DFT results

clean Al(111) surface, surface Al atom (bonded to 9 Al, and to O of the adsorbate; 0.3 Å above the adsorbate-free surface's top heavy atom) beside intact adsorbed EtOH, coverage 0.91 per nm² by r²SCAN ΔSCF on r²SCAN+rVV10 geometries (remark: its lab check passed, but had no case like this) → core-level Al 2p3/2 binding energy (from the Fermi level, calibrated to one measured line) 73.21 eV, core-level Al 2p3/2 binding-energy shift (relative to the substrate's own line) 0.56 eV, initial-state part of the Al 2p3/2 shift (relative to the substrate's own line) 0.55 eV, final-state (screening) part of the Al 2p3/2 shift (relative to the substrate's own line) 0.01 eV
bare non-crystalline Al2O3, surface Al atom (bonded to 3 O, and to C of the adsorbate; 0.2 Å below the adsorbate-free surface's top heavy atom) beside reacted AlMe2Cl (split into C2H6Al (on Al and O) and Cl (on Al)), coverage 0.90 per nm² by r²SCAN ΔSCF on r²SCAN+rVV10 geometries (remark: its lab check passed, but had no case like this; one small patch, and a learned potential made the glass; its calibration, in a metal, may not carry over; other products may be lower) → core-level Al 2p3/2 binding energy (from the vacuum level of the adsorbate-free surface, calibrated to one measured line) 80.32 eV
bare RuAl(110), surface Al atom (bonded to 6 Ru and 3 Al, and to Co of the adsorbate; level with the adsorbate-free surface's top heavy atom) beside intact adsorbed CoCp(CO)2, coverage 1.00 per nm² by RPBE ΔSCF on r²SCAN+rVV10 geometries (remark: its lab check passed, but had no case like this; its calibration, in a metal, may not carry over) → core-level Al 2p3/2 binding energy (from the Fermi level, calibrated to one measured line) 71.91 eV
F-covered AlN(0001) (3 F per 4 topmost Al), surface Al atom (bonded to 3 N and F; 1.8 Å below the adsorbate-free surface's top heavy atom) beside intact adsorbed HfCl4, coverage 1.00 per nm² by HSE06 ΔSCF on r²SCAN+rVV10 geometries (remark: its lab check passed, but had no case like this; the slab has an unscreened polarization field; the slab's own field lowers the top's lines by roughly 0.55 eV against the substrate's; its calibration, in a metal, may not carry over; a bond of the surface opens) → core-level Al 2p3/2 binding energy (from the vacuum level of the adsorbate-free surface, calibrated to one measured line) 80.93 eV
β-Si3N4(0001) surface with 6.0 NH2 and 6.0 NH groups per nm², Al atom (bonded to O and 2 C, and to N of the surface) of intact adsorbed AlMe2(OiPr), coverage 0.67 per nm² by r²SCAN ΔSCF on r²SCAN+rVV10 geometries (remark: its lab check passed, but had no case like this; its calibration, in a metal, may not carry over) → core-level Al 2p3/2 binding energy (from the vacuum level of the adsorbate-free surface, calibrated to one measured line) 76.62 eV
bare (110) face of NiAl, surface Al atom (bonded to 6 Ni and 2 Al, and to N of the adsorbate; 0.3 Å above the adsorbate-free surface's top heavy atom; one of 2 alike) beside intact adsorbed Al(NMe2)3, coverage 1.08 per nm² by PBEsol ΔSCF on r²SCAN+rVV10 geometries (remark: its lab check passed, but had no case like this; its calibration, in a metal, may not carry over) → core-level Al 2p3/2 binding energy (from the Fermi level, calibrated to one measured line) 72.73 eV
α-cristobalite SiO2(101) with OSiMe3 and OH coverages of 2.4 and 2.4 nm⁻², Al atom (bonded to O and 2 C, and to O of the surface) of intact adsorbed AlMe2(OiPr), coverage 0.61 per nm² by r²SCAN ΔSCF on r²SCAN+rVV10 geometries (remark: its lab check passed, but had no case like this; one of several forms of this termination; its calibration, in a metal, may not carry over) → core-level Al 2p3/2 binding energy (from the vacuum level of the adsorbate-free surface, calibrated to one measured line) 77.56 eV